rMS-RPBEl predicts that MoZrTi2O8 [P422, No. 89] has a net magnetization of 0.17 Bohr magnetons per atom.
DFT-HSE06 predicts that chromium diphosphide [P63/mmc, No. 194] has a volume per atom of 13.9 Å^3/atom.
DFT-r2SCAN predicts that Cs6RbKAu4P4 [Cm, No. 8] has a calculated bandgap energy of 0.90 eV.
WC predicts that MgPtGa [P63/mmc, No. 194] (remark: doubtful: it includes the strain energy of another functional's geometry) has an energy relative to the I4mm phase of -65.88 meV/atom.